Calculated properties

crystal & symmetry & method & calculated band gap [eV] & lab value \\
\hline
pyrochlore Bi2Sn2O7 & Fd-3m & an optimally tuned hybrid with spin-orbit coupling & 3.68 & Bi2Sn2O7 (phase not stated): optical gap = 2.75 eV (Tauc plot, hydrothermal powder, UV-vis diffuse reflectance) \\